DFT results

Compound; Symmetry; System; Functional; Work function [eV]
NbSn2; I4/mcm; (100) face, 10.3 Å film; DFT-HSE06; 4.60